Q: What does r2SCAN meta-GGA give for BaPd2Si (space group Pmmn, No. 59)?
A: The calculated Eg is 0.0 eV.

Task: estimate the r2SCAN meta-GGA result for PbMnWO6 (space group P312, No. 149) (up-down-up-down spin configuration).
Answer: net spin moment 0.0 μ_B/atom

Q: What does GAM give for Sc4InSnC2 (space group P-6m2, No. 187) (at the lattice parameters of Ti4InSnC2)?
A: The density of states N(E) averaged over approximately EF ± 0.2 eV is 0.476 states/eV per atom.

Task: estimate the r2SCAN meta-GGA result for In2GaSb3 (space group C2/m) (remark: doubtful: it relaxed to a cell whose proportions differ from the given one's by over 8%).
Answer: cell volume per atom 27 Å³/atom